[TASK] HgZn4S4Se in No. 160: mean electron mass = 0.22 electron masses
[HSE06+D3(BJ)] ZrTiSe2S4 in Pm (remark: doubtful): mean electron mass = 0.32 electron masses
[rVV10] N2H8AtCl in No. 216: mean electron mass = 0.28 electron masses
[PBEsol] YSc2Ga2N5 in No. 166: mean electron mass = 0.39 electron masses